According to HISS, O vacancy with added N near the amorphous SiO₂/amorphous InGaZnO₄ interface (0.3 Å into the amorphous SiO2 from interface 1) (remark: one site in one model; includes a wider rearrangement of the stack; the same calculation in HSE06 missed its lab check) has a +3/+1 trap level above the valence band edge of amorphous InGaZnO₄ of 2.15 eV and a +1/-1 trap level above the valence band edge of amorphous InGaZnO₄ of 2.59 eV.